- BaSrCa4P4 [C2/m]: LDA (remark: doubtful: it includes the strain energy of another functional's geometry) energy relative to the composition-weighted average of BaCa2P2 and SrCa2P2 in their P-3m1 forms 5.899 meV per atom